Computed values

Mg10Ni5Sc4O21 [C2/c] by r2SCAN+U -> total magnetic moment per atom 0.00 Bohr magnetons per atom